Within PBE, Sr2MgMoO6 (C2/m, no. 12) is found to have a ΔH_f of -2.6 eV atom⁻¹.